Computed values

| formula | case | method | remark | E_ads (negative if bound) [eV] |
|---|---|---|---|---|
| Al(C2H5)3 adsorbed on Al-terminated RuAl(100) precovered with 7.4 CO per nm² | 1.07 nm² cell | optB88-vdW//rev-vdW-DF2 | the same calculation in rev-vdW-DF2 missed its lab check on clean surfaces; the layer rearranges into a lower form than its reference | -1.37 |